DFT results

orthorhombic ScPt$_2$Al$_4$ in Pnma, No. 62 / r²SCAN / density of states at the Fermi energy 0.44 per eV per atom
Ra2TcF8 in C2/m / r²SCAN / principal EFG component V$_{zz}$ at the Ra site 31.7 ×10²¹ V/m² / Ra quadrupolar asymmetry parameter η$_Q$ 0.15 / principal EFG component V$_{zz}$ at the Tc site -6.56 ×10²¹ V/m² / Tc quadrupolar asymmetry parameter η$_Q$ 0.29 / magnitude of C$_Q$(Tc) 20.5 MHz / highest Tc NQR frequency 3.39 MHz
orthorhombic Co$_5$Si in Cmmm, No. 65 / r²SCAN (remark: metallic, and in good metals electrons carry most of the heat) / Pugh's ratio B/G 2.44 / v$_l$ 5.86 km s⁻¹ / transverse acoustic velocity 3.02 km s⁻¹ / average speed of sound 3.38 km s⁻¹ / Debye temperature θ$_D$ 454 K / minimum lattice contribution to the thermal conductivity 1.3 W m-1 K-1
tetragonal Cd$_4$Te$_2$SeS in I-42m, No. 121 / r²SCAN+rVV10 / per-atom electron population of the occupied Se(4p) states 5.2 / Se 4p-band center vs. VBM (occupied states) -2.21 eV / per-atom electron population of the occupied S(3p) states 5.2 / S 3p-band center vs. VBM (occupied states) -2.61 eV
monoclinic PdAsSe$_3$ in P2$_1$/m, No. 11 / r²SCAN+rVV10 / mean energy of the filled selenium 4p states measured from the Fermi level -3.72 eV
B1 calcium selenide / r²SCAN+rVV10 / elastic stiffness constant C$_{11}$ 123 GPa / elastic stiffness constant C$_{12}$ 19.2 GPa / elastic stiffness constant C$_{44}$ 29.8 GPa
triclinic K$_2$AgClF$_6$ in P-1, No. 2 / r²SCAN / conduction-band effective mass at 4° from [110] 2.4 m₀ / conduction-band effective mass at 7° from [101] 5.3 m₀ / conduction-band effective mass at 8° from [1−1−1] 17 m₀
rhombohedral Y$_2$Mn$_2$Cu$_{15}$ in R-3m, No. 166 / r²SCAN / average Bader volume of Y 15.1 Å3 / average Bader volume of Mn 12.5 Å3 / average Bader volume of Cu 13.7 Å3
SiO2 in Ima2 / r²SCAN shifted to the HSE06 gap / long-wavelength index of refraction 1.39 / ion-clamped dielectric constant 1.93 / optical constant n at 589 nm 1.40 / birefringence in the long-wavelength limit 0.001 / birefringence at a wavelength of 589 nm 0.001 / ν$_d$ 87 [lab value: SiO2 (quartz, P3121): refractive index = 1.542 (red light), size of the birefringence = 0.009 (amethyst quartz); SiO2 (α-quartz, P3121): electronic permittivity = 2.4]
Ti2Ni9Zn in P4/mmm / r²SCAN / per-atom electron population of the occupied Ti(3d) states 3.0 / mean energy of the filled titanium 3d states measured from the Fermi level -2.73 eV / per-atom electron population of the occupied Ni(3d) states 8.9 / mean energy of the filled nickel 3d states measured from the Fermi level -2.05 eV / per-atom electron population of the occupied Zn(3d) states 10 / mean energy of the filled zinc 3d states measured from the Fermi level -7.20 eV
tetragonal Mg$_2$CoIr$_5$B$_2$ in P4/mbm, No. 127 / r²SCAN / theoretical band gap in the presence of spin-orbit coupling 0.00 eV
orthorhombic Ca$_2$BiIrO$_8$ in Cmmm, No. 65 / HSE / theoretical E$_g$ (direct) 1.53 eV / theoretical band gap in the presence of spin-orbit coupling 1.26 eV / theoretical lowest direct bandgap including spin-orbit interaction 1.44 eV
tetragonal Rb$_2$HgSiTe$_4$ in I-42m, No. 121 / r²SCAN+rVV10 / V/N 34.6 Å³ per atom
hexagonal ScHfPt$_4$Ga$_2$ in P-6m2, No. 187 / r²SCAN / ε$_2$^inter(3 eV) 16 / ε$_2$^inter(5 eV) 8.5
tetragonal BaFeRuP$_2$ in I-4m2, No. 119 / r²SCAN / principal EFG component V$_{zz}$ at the Ba site -11.0 ×10²¹ V/m² / Ba quadrupolar asymmetry parameter η$_Q$ 0.03 / magnitude of C$_Q$(Ba) 62.8 MHz / highest Ba NQR frequency 31.4 MHz / principal EFG component V$_{zz}$ at the Fe site 1.56 ×10²¹ V/m² / Fe quadrupolar asymmetry parameter η$_Q$ 0.12
orthorhombic HfZr$_2$Co in Pnma, No. 62 / r²SCAN / unscreened free-carrier plasma energy ħω_p 2.12 eV / minimum unscreened plasma energy over polarizations 2.04 eV / position of the lowest plasmon resonance 16.53 eV / negative of the ratio of the real to the imaginary part of the permittivity at 633 nm 0.03 / solar absorptance of an opaque sample 39 % / daylight transmittance of a 10 nm film 19 %